Calculated properties

1. gaseous InBr3(C2H4), name: tribromo(ethylene)indium: binary-encounter-Bethe (BEB) theory on Hartree-Fock orbitals with an ωB97M-V threshold (remark: not checked against measurements) peak total electron-impact ionization cross section 20.5 Å², electron energy at the peak of the ionization cross section 66 eV
2. clean α-Al2O3(0001), surface Al atom (bonded to 3 O, and to C of the adsorbate; 0.5 Å above the adsorbate-free surface's top heavy atom) beside reacted ZnEt2 (split into C2H5Zn (on O) and C2H5 (on Al)), adsorbed at a surface density of 0.73 × 10¹⁴ per cm²: r2SCAN ΔSCF on r2SCAN+rVV10 geometries (remark: its lab check passed, but had no case like this; its calibration, in a metal, may not carry over; other products may be lower) core-level Al 2p3/2 binding energy (from the vacuum level of the adsorbate-free surface, calibrated to one measured line) 77.26 eV
3. wurtzite-structure Ga0.75Sc0.25N with 8.33% of its cation sites occupied by Al, 0 GPa, Ga32Sc12Al4N48 quasirandom supercell, single configuration: r2SCAN+rVV10 (remark: this method missed its lab check) optical permittivity perpendicular to c 5.57, optical permittivity along c 5.73
4. zinc-blende-type AlN alloyed with Sc at a cation fraction of 16.7%, 0 GPa, Al40Sc8N48 quasirandom supercell, single configuration: r2SCAN+rVV10 (remark: not checked against measurements) energy relative to the wurtzite phase 64.2 meV per formula unit